Compound & Space group & Case & Method & Average lateral strain [%] \\
\hline
Mo$_4$W$_5$ & #139 & +1.5% strain applied along the [110] axis & DFT (r2SCAN) & -0.425 \\